compound	symmetry	functional	Sommerfeld coefficient [mJ/(mol K²)]
ReTc3	#194	PBEsol with the coupling to phonons	15.31
LiTiSi	#129	PBEsol with the coupling to phonons	4.43
CaZnAl3	#107	PBEsol with the coupling to phonons	3.24
C14 LuMg2	P63/mmc	PBEsol with the coupling to phonons	8.97
LaPt2B2C	#139	PBEsol with the coupling to phonons	8.60
LiScAl6	#225	PBEsol with the coupling to phonons	8.26
Li2Cu3Be	#123	PBEsol with the coupling to phonons	5.82
Hf2V3Os	#166	PBEsol with the coupling to phonons	12.03
LaY	#194	PBEsol with the coupling to phonons	11.36
ThRh3	Pm-3m	PBEsol with the coupling to phonons	9.62
Ca3Pd4In4	#217	PBEsol with the coupling to phonons	10.71
KRuAs	#129	PBEsol with the coupling to phonons	3.74
Sc3InO	#221	PBEsol with the coupling to phonons	9.55
Ta2Nb	I4/mmm	PBEsol with the coupling to phonons	17.84
Li5InB4	#10	PBEsol with the coupling to phonons	7.49
ZrPtAl	#189	PBEsol with the coupling to phonons	7.16
NaCaAg2Te4	#107	PBEsol with the coupling to phonons	4.19
Ba2PdHg	#225	PBEsol with the coupling to phonons	12.97
LaPd2SiP	#107	PBEsol with the coupling to phonons	6.29
NaPd3H2	Cmmm	PBEsol with the coupling to phonons	5.66
Zr4BSe3	#160	PBEsol with the coupling to phonons	13.00
BaGeSi	P3m1	PBEsol with the coupling to phonons	2.20
ThPt	Cmcm	PBEsol with the coupling to phonons	4.21
Lu2IrPt	#225	PBEsol with the coupling to phonons	5.60
Zr4Nb5WAl2	#38	PBEsol with the coupling to phonons	98.97
ZrTc2	Fd-3m	PBEsol with the coupling to phonons	22.20
L21 LaCu2In	-	PBEsol with the coupling to phonons	5.49
BaCuGe	#187	PBEsol with the coupling to phonons	9.20
ReAl4	#229	PBEsol with the coupling to phonons	9.93
Zr6OsBi2	#189	PBEsol with the coupling to phonons	41.36
KB6	#221	PBEsol with the coupling to phonons	4.08
LaCuAl3	I4mm	PBEsol with the coupling to phonons	3.93